{"formula": "Sc2Pd3Al", "sg": "P-3m1", "case": "In substituting for Al, 1 in 8", "xc": "GAM", "density of states within about 0.4 eV of the Fermi level [states/eV per atom]": 0.649}
{"formula": "HfZr₃MoC₅", "sg": "R3m", "case": "O dopant on a C site (O_C) (site 3 of 5), 1 of 15 replaced", "xc": "BEEF-vdW", "density of states within about 0.4 eV of the Fermi level [states/eV per atom]": 0.264}
{"formula": "Ta₂CrWN₂", "sg": "P4mm", "xc": "HISS", "density of states within about 0.4 eV of the Fermi level [states/eV per atom]": 0.227, "energy of mixing from TaCrN and TaWN in the P4/nmm structure [meV/atom]": -38.26}
{"formula": "Pd₁₄BiPbAs₄", "sg": "Cmmm", "xc": "HSE06 hybrid DFT", "density of states within about 0.4 eV of the Fermi level [states/eV per atom]": 0.340}
{"formula": "Ca₃CuN₂O", "sg": "P4/mmm", "xc": "vdW-DF3-opt2", "density of states within about 0.4 eV of the Fermi level [states/eV per atom]": 0.447}
{"formula": "Sr₂Ag₄SnGe₃", "sg": "P4̄m2", "xc": "HSEsol", "density of states within about 0.4 eV of the Fermi level [states/eV per atom]": 0.357}
{"formula": "Nb₃Ti₃Ge₂Si", "sg": "P6̄2m", "xc": "MS-B86bl", "density of states within about 0.4 eV of the Fermi level [states/eV per atom]": 0.767}
{"formula": "InGa₃N₃As", "sg": "Cm", "case": "Si dopant on a N site (Si_N) (next to 3 Ga and 1 In), 1 of 12 replaced", "xc": "DFT (PBEsol)", "density of states within about 0.4 eV of the Fermi level [states/eV per atom]": 0.090}